Ca8Pd3Au2 in Cmmm, 197Au Mössbauer spectrum by r²SCAN => ΔE_Q(Au) -0.72 mm/s, principal EFG component V_zz at the Au site -6.79 ×10²¹ V/m², quadrupole asymmetry parameter for gold 0.03